Simulation summary

| formula | case | functional | remark | log10 of the molecular desorption rate constant in s⁻¹ at 150 °C |
|---|---|---|---|---|
| amorphous SiO2 film surface with an areal OH density of 4.1/nm² | Hf(NO3)4 adsorbed on a full inhibitor layer of (dimethylamino)trimethylsilane (bound by SiMe3(NMe2) + H* → SiC3H9* + C2H7N; 2.8 per nm²), surface cell area 1.45 nm² | transition-state theory on rev-vdW-DF2//r2SCAN+rVV10 | not checked against measurements; one patch of a glass that a learned potential made; the slab has a lower form; with estimated vibrations | 12.2 |